When the band of the N-H stretch of hydrogen-bonded NH2 bonded to Hf and Si (one mode per cell) at the reacting site after the step N-H* + HfI4 → N-HfI3* + HI on β-Si3N4(0001) with 6.0 NH2 and 6.0 NH per nm² (1.5 nm² cell) is calculated with r2SCAN+rVV10 (remark: such values missed their lab check in r2SCAN+rVV10; the product may have lower forms; rough for a hydrogen-bonded group), the anharmonic wavenumber (Morse estimate) is 3018 cm-1.

When the band of the antisymmetric N-H stretch of weakly hydrogen-bonded NH2 bonded to Al (2 modes per cell) at the reacting site after the step N-H* + N-Hf(NH2)3* → (N)2Hf(NH2)2* + NH3 (earlier: HfCl4 binds at N-H and loses Cl as HCl, then NH3 replaces the grafted group's Cl with NH2, releasing HCl (three times)) on AlN(10-10) surface with each top-layer Al capped by one NH2 and each top-layer N by one H (supercell cross-section 0.9 nm²) is calculated with r2SCAN+rVV10 (remark: the product may have lower forms; rough for a hydrogen-bonded group), the anharmonic wavenumber (Morse estimate) is 3430 cm-1.